Computed values

r2SCAN+rVV10 gives SiF4 adsorbed on bare CoSi2(111), ending in a Si-Co-Si trilayer (coverage 0.91 per nm², intact) (remark: at best metastable, as a reacted form is lower in r2SCAN+rVV10) a shortest nonbonded Si···Co distance between adsorbate Si and surface Co of 4.22 Å and a largest change in Si-F bond length on adsorption of 0.002 Å.